wurtzite-structure AlN with 8.33% of its cation sites occupied by Y, film orientation (0001), -2% biaxial strain, single quasi-random Al44Y4N48 supercell, mono-domain; DFT (PBEsol) (remark: not checked against measurements); piezoelectric constant e33 1.39 C/m²; piezoelectric constant e31 -0.78 C/m²; piezoelectric constant e15 -0.52 C/m²; piezoelectric constant e31,f of a clamped film -1.27 C/m²
amorphous In-Ga oxide (In:Ga = 2:1), Ga atom (bonded to 4 O; 3.60 Å from the defect) at an O vacancy holding two H (charge +2; as one H on metal and a hydroxyl; the missing O was bonded to 3 In and 1 Ga; nearest metals In at 2.1 Å, Ga at 2.1 Å, In at 2.4 Å, In at 2.6 Å and In at 3.3 Å); LAK on r²SCAN geometries (remark: such values missed their lab check; a learned potential made the glass); quadrupole coupling C_Q of ⁷¹Ga 19.6 MHz
sphalerite-type GaN with Zn and Zr occupying 12.5% and 12.5% of the cation sublattice, respectively, zero external stress, random alloy modelled by one Ga36Zn6Zr6N48 SQS; HSE06 on r²SCAN+rVV10 geometries (remark: this method missed its lab check); calculated band gap (counting any defect levels) 2.71 eV
molybdenum (Mo) (space group Im-3m, no. 229), isolated 0.73 nm thick (111) slab, 8 atomic planes, ordered array of 5.8 N adatoms per nm² on the upper surface, at 300 K, current flow in the [10-1] direction, resolved by projecting onto atom-centered spheres; r2SCAN meta-GGA; share of the ballistic conductance (layer 6 from the top) 14.9 %; share of the ballistic conductance (layer 7 from the top) 12.9 %; share of the ballistic conductance (layer 8 from the top) 14.3 %
TiI4 on Si/Ti-terminated Ti5Si3(0001); detailed balance with unit sticking on RPBE//rev-vdW-DF2 (remark: the same calculation in rev-vdW-DF2 missed its lab check on binding energies; its magnetic state may differ from rev-vdW-DF2's; the program warned about an electronic state; some starts fell apart, so it may be short-lived); log10 of the desorption rate constant in s⁻¹ (200 °C) 0.8; log10 of the desorption rate constant in s⁻¹ (300 °C) 3.7; log10 of the desorption rate constant in s⁻¹ (400 °C) 5.7
amorphous In-Ga-Zn oxide (In:Ga:Zn = 5:1:6), O atom (of a hydroxyl; neighbours Zn at 1.96 Å (which has 4 O), Zn at 2.03 Å (5 O), In at 2.25 Å (5 O); H at 1.040 Å; 1.04 Å from the defect) at an O vacancy holding two H (charge +2; as one H on metal and a hydroxyl; the missing O was bonded to 1 In and 3 Zn; nearest metals Zn at 1.8 Å, In at 2.0 Å, Zn at 2.4 Å, Zn at 2.4 Å and In at 3.6 Å); r2SCAN meta-GGA (remark: not checked against measurements; a learned potential made the glass; includes a lasting rearrangement of the glass; without the cell's charged background, about 0.2 eV higher per unit of positive charge; with the core hole its sign may differ); initial-state O 1s binding-energy shift (relative to its element's mean in the defect-free film) 0.35 eV; initial-state O 1s binding-energy shift (relative to the same atom without the defect) 0.61 eV
HfO2(-111) (monoclinic, fluorinated, 18.3 F/nm²), one impact of a neutral 25 eV Ar atom, incident along the normal, aimed at a point 0.1 Å from the highest Hf atom, on a line that passes 0.54 Å from F 1.8 Å above the top and 0.10 Å from Hf at the top, slab at 0 K; r²SCAN molecular dynamics (remark: one trajectory, not a mean); greatest depth of the Ar (below the host's highest atom, negative above it) -1.78 Å; closest approach of the projectile to any F atom 1.57 Å; closest approach of the projectile to any Hf atom 2.20 Å; closest approach of the projectile to any O atom 2.17 Å; greatest recoil energy of any of the slab's O atoms 0.86 eV; greatest recoil energy of any of the slab's Hf atoms 1.43 eV
reaction SiH2N(C(CH3)(NCH3))(CH3)* → Me-amd* + SiH2* on Sc/Si-terminated ScSi(010) (axes c < a < b), Me-amd: N,N'-dimethylacetamidinate; RPBE//rev-vdW-DF2 (remark: the program warned about an electronic state); activation barrier from the adsorbed reactant 0.08 eV
beta-silicon nitride, complex formed by Ti on the Si site and a N vacancy, charge -2, spin 1/2, on the N site with 3 Si at a mean 1.74 Å, about Cs symmetry, nucleus: Si with 3 N at 1.78 to 1.81 Å, 2.57 Å from the atom with the most spin, mean of 2 alike; HSE06 hybrid DFT (remark: the isotropic part lacks core polarization); isotropic ²⁹Si hyperfine coupling a 75.4 MHz; axial ²⁹Si hyperfine coupling b (A∥ = a + 2b) -2.10 MHz
zinc-blende boron phosphide, interstitial Mg, charge state +2; r2SCAN meta-GGA; distance from Mg to B (the 4 nearest B) 2.09 Å; stretching force constant between Mg and B (the 4 nearest B) 8.7 eV/Å²; distance from Mg to P (the 6 nearest P) 2.39 Å; stretching force constant between Mg and P (the 6 nearest P) 6.8 eV/Å²
S in place of one Cu atom 5.4 Å below the Cu(100) surface; r²SCAN+rVV10 on rescaled rev-vdW-DF2 geometries (remark: the same calculation in rev-vdW-DF2 missed its lab check on pure metals); substitution energy (S taken from gaseous H2S minus H2, Cu returned to solid Cu) 0.66 eV
lone Sb atom on a substrate-free pristine 1H-MoSe2 single layer; rev-vdW-DF2 on r²SCAN+rVV10 geometries (remark: the same calculation in r2SCAN+rVV10 missed its lab check); binding energy (at its deepest site, against the free atom, positive if bound) 0.35 eV; energy relative to the free atom (at the transition state for passing through) 3.97 eV
4H-SiC (space group P63mc), Sb on C's site, 4H polytype, hexagonal (h) C site, neutral, 1 unpaired electron, 1e20 defects/cm³, averaged over directions; r²SCAN + T-matrix and Boltzmann transport (remark: this method missed its lab check; leaves out scattering by the defect's spin or reorientation); lattice thermal conductivity at 200 K 213 W/(m K); lattice thermal conductivity at 400 K 113 W/(m K); lattice thermal conductivity at 600 K 81.2 W/(m K)
sphalerite-type Zn0.67Mg0.33O with Sr occupying 8.33% of the cation sublattice, zero external stress, random alloy modelled by one Zn28Mg16Sr4O48 SQS; HSE06 on r²SCAN+rVV10 geometries (remark: not checked against measurements); energy relative to the wurtzite phase 29.5 meV per formula unit
Si dangling bond backed by two Si and one Ge near the interface of the HfO2/SiO2 stack on Si0.5Ge0.5(001) strained to Si, 0.6 Å into the Si0.5Ge0.5 from interface 4, the lower (001) face of Si0.5Ge0.5 against SiO2, total charge 0, reaction: Si• + H2 → Si-H + H; r2SCAN meta-GGA (remark: one path at one site in one model; the released atom ends up bonded, not free; the products have a lower arrangement; only H's modes are counted; the same calculation in HSE06 missed its lab check); zero-point correction to the forward barrier (with hydrogen) -0.154 eV; zero-point correction to the forward barrier (with deuterium) -0.109 eV; zero-point correction to the reverse barrier (with hydrogen) -0.163 eV; zero-point correction to the reverse barrier (with deuterium) -0.115 eV; zero-point correction to the reaction energy (with hydrogen) 0.008 eV; zero-point correction to the reaction energy (with deuterium) 0.006 eV
pair of neutral Ti and Pb atoms in vacuum, lowest-energy electronic solution found, vs. two non-interacting atoms; scalar-relativistic MP2 (remark: not checked against measurements; lacks spin-orbit coupling, which matters here); interaction energy (1 Å apart) 190.5 eV; interaction energy (1.1 Å apart) 126.9 eV; interaction energy (1.2 Å apart) 85.36 eV; interaction energy (1.3 Å apart) 57.57 eV; interaction energy (1.4 Å apart) 38.97 eV; interaction energy (1.5 Å apart) 26.27 eV